Simulation summary

Q: What does r2SCAN meta-GGA give for an H atom (neighbours In at 1.78 Å (which has 4 O), In at 2.03 Å (5 O); nearest O at 2.47 and 2.73 Å) at an O vacancy holding one H (charge +1; as H on metal; the missing O was bonded to 3 In; nearest metals In at 2.0 Å, In at 2.1 Å, In at 2.3 Å, Zn at 3.1 Å and In at 3.1 Å) in InGaZnO4 (amorphous) (remark: such values missed their lab check, which had only other elements; a learned potential made the glass)?
A: The ²H quadrupole coupling constant C_Q is 0.063 MHz and the asymmetry η_Q of the quadrupole coupling tensor is 0.23.